Calculated properties

crystal  functional  electron density of states mass [m_e]  effective density of conduction states at 300 K [per cm³]  distance to the next conduction band of its spin [eV]  distance to the conduction bottom of the other spin [eV]  hole density of states mass [m_e]  effective density of valence states at 300 K [per cm³]
perovskite CeLuO3  r2SCAN+U  6.6  4.3e+20  0.00  0.58  35  5.1e+21